| compound | system | functional | remark | infrared band strength per cell for out-of-plane polarisation [km/mol] |
|---|---|---|---|---|
| a-SiO2 (4.1 OH/nm²) | band of the rock of CH3 bonded to C (mixed with the N-C stretch of CH2 bonded to C and N; C-C stretch of CH3 bonded to C; the 2nd highest in wavenumber of 3 such; one mode per cell) at the reacting site before the step O-H* + O-Hf(NEtMe)3* → (O)2Hf(NEtMe)2* + HNEtMe (earlier: Hf(NEtMe)4 binds at O-H and loses NEtMe as HNEtMe), 1.5 nm² cell | rev-vdW-DF2 | not checked against measurements; one small patch, and a learned potential made the glass | 1.8 |